Simulation summary

formula, case, theory, remark, "log10 of the rate of crossing the barrier in s⁻¹ (from the gas at 1 Torr, per free site, 100 °C)", "log10 of the rate of crossing the barrier in s⁻¹ (from the gas at 1 Torr, per free site, 200 °C)", "log10 of the rate of crossing the barrier in s⁻¹ (from the gas at 1 Torr, per free site, 300 °C)", "log10 of the rate of crossing the barrier in s⁻¹ (from the gas at 1 Torr, per free site, 400 °C)"
SiO2(101) surface (α-cristobalite) bearing 4.9 OH/nm² as single silanols, "reaction O-Si(OEt)3* + O3 → O-Si(OEt)2(OCHMe-OOOH)* (oxidant's insertion; following O-H* + Si(OEt)4 → O-Si(OEt)3* + EtOH; the grafted Si is bonded to one O of the surface), surface supercell of 1.63 nm²", transition-state theory on RPBE//r²SCAN+rVV10, not checked against measurements; one determinant describes ozone poorly, -5.5, -3.9, -2.7, -1.9